Simulation summary

Crystal	Case	Theory	Remark	Mean length of the N atom's bonds to the host (in the second atomic layer) [Å]	Mean length of the N atom's bonds to the host (in the third atomic layer) [Å]
H-covered diamond(111)	neutral N atom on C's site, 0.88 nm² surface cell	r2SCAN+rVV10	a carrier lies partly on the slab's underside; includes a rearrangement of the surface	1.47	1.48